First-principles data

HISS gives interstitial O near the interface of amorphous Al2O3 on amorphous SiO2 (2.7 Å into the amorphous Al2O3 from interface 1, bonded to 1 Al + 1 Si at charge 0, bonded to 3 Al at charge -2) (remark: one site in one model; shallow levels aren't counted; includes a wider rearrangement of the stack; the defect moves or rebonds away from this site) a stable charge with the Fermi level at the VBM of amorphous Al2O3 of 0.00 e and a stable charge with the Fermi level at the CBM of amorphous Al2O3 of -2 e.